DFT results

Cr1 Mn1 Ni14 in P4/mmm by r²SCAN -> ρλ product along the least favorable axis 11.2 ×10⁻¹⁶ Ω m², spin polarization P of the electric current 30 %